{"compound": "Li3NbO4", "space_group": "I-42m", "method": "r2SCAN, of the electrons alone, at long wavelengths", "real part of the refractive index": 1.746, "refractive index anisotropy (Δn)": 0.012}
{"compound": "GaAl2Se3Br2", "space_group": "P-3m1", "method": "r2SCAN+D4", "E_form [eV/atom]": -1.0}
{"compound": "TaMo2", "space_group": "I4/mmm", "method": "PBEsol", "ρ(300 K) [micro-ohm cm]": 4}
{"compound": "Li4(BH4)Cl3", "space_group": "Cc", "method": "HSE06", "theoretical band gap [eV]": 7.7}
{"compound": "Li₂GeSiO₅", "space_group": "Cm", "method": "r2SCAN+rVV10", "volume [Å^3/atom]": 13}
{"compound": "Li₂Mg₂In", "space_group": "R3̄m", "method": "r2SCAN, for the best-conducting or the mean polarisation", "remark": "above a zero of ε1 at 0.97 eV that is too damped to count", "lowest plasmon energy (best-conducting or mean polarization) [eV]": 10.93}
{"compound": "HfZrBCl₂", "space_group": "P3m1", "method": "r2SCAN+rVV10", "volume [Å^3/atom]": 19}
{"compound": "Ba2SrCa", "space_group": "Fm-3m", "method": "anisotropic Eliashberg theory in r2SCAN", "anisotropic Eliashberg Tc (r2SCAN) [K]": 0.1}
{"compound": "AlICl4", "space_group": "C2/c", "method": "r2SCAN+D4", "ρ [g/cm3]": 2.56}
{"compound": "TlAu(CN)₄", "space_group": "C2/m", "method": "r2SCAN", "remark": "without LO-TO splitting", "top zone-centre optical mode [1/cm]": 2255}
{"compound": "Tl2CdSiTe4", "space_group": "I-42m", "method": "HSE06 with spin-orbit coupling", "HSE06 direct–fundamental gap difference including SOC [eV]": 0.00, "SOC-induced band gap narrowing (HSE06) [eV]": 0.23}
{"compound": "Li₃Ca₂MgAs₃", "space_group": "R3m", "method": "HSE06", "theoretical band gap [eV]": 1.9}
{"compound": "ordered Na₀.₅Li₂.₅Sn", "space_group": "P4/mmm", "method": "r2SCAN", "net magnetization [Bohr magnetons per atom]": 0.0}
{"compound": "BiGaCl₄", "space_group": "Cm", "method": "optB86b-vdW", "ρ [g/cm3]": 4.05, "E_hull (compound itself excluded from the hull) [meV/atom]": 47}
{"compound": "LuIrH₃", "space_group": "Pm3̄m", "method": "r2SCAN", "net magnetization [Bohr magnetons per atom]": 0.0}
{"compound": "NbRe₂", "space_group": "P3̄m1", "method": "r2SCAN, from the Fermi surface", "average plasma frequency [eV]": 8.14}
{"compound": "CaPt₆B₄", "space_group": "P3̄m1", "method": "r2SCAN+rVV10", "ρ [g/cm3]": 12.34, "E_hull (compound itself excluded from the hull) [meV/atom]": 97, "E_coh [eV/atom]": 6.23, "N(EF) [per eV per atom]": 0.28}
{"compound": "RbNa₂Nb₃O₉", "space_group": "P6mm", "method": "r2SCAN+rVV10", "volume [Å^3/atom]": 14}
{"compound": "GaHCl2", "space_group": "C2/c", "method": "r2SCAN+D4", "ρ [g/cm3]": 2.64}
{"compound": "KSnGeH", "space_group": "P3m1", "method": "a fit to the RPA's screening (on r2SCAN's bands)", "reciprocal screening length [Å⁻¹]": 1.08}
{"compound": "LaCrC2", "space_group": "Pnma", "method": "r2SCAN, from the Fermi surface", "average plasma frequency [eV]": 1.76}
{"compound": "cubic perovskite CsCaF3", "space_group": "Pm-3m", "method": "r2SCAN+rVV10", "ρ [g/cm3]": 4.22, "E_hull (compound itself excluded from the hull) [meV/atom]": -12, "E_coh [eV/atom]": 4.92}
{"compound": "CsCu4S3", "space_group": "P4/mmm", "method": "r2SCAN+rVV10", "volume [Å^3/atom]": 18}
{"compound": "Ti₂P", "space_group": "P6̄2m", "method": "r2SCAN", "E_form [eV/atom]": -1.2}